According to optB88-vdW, ScAlN2 (#166) has a directionally averaged hole effective mass (harmonic mean) of 0.458 m_e.